DFT results

* Co2Ni7 (space group P-31m): MACE-MPA-0 (machine-learned potential) atomic volume 11.0 Å3/atom
* ZrNbCo4 (space group F-43m): PET-OMat-S (machine-learned potential) atomic volume 13.2 Å3/atom
* Sc2Ir3RuAs4 (space group C222): PBEsol atomic volume 16.7 Å3/atom
* RbHgBiBr6 (space group P312): PBEsol atomic volume 38.3 Å3/atom
* DyFeSi (space group P4/nmm): PBEsol atomic volume 16.9 Å3/atom
* Fe3Pt5CoNi (space group Pm): PBEsol atomic volume 13.2 Å3/atom
* MgZr3Sc3Sn (space group Pm): PET-OMat-S (machine-learned potential) atomic volume 22.7 Å3/atom
* Ca2Pd5PtAl4 (space group Cmmm): PBEsol atomic volume 17.4 Å3/atom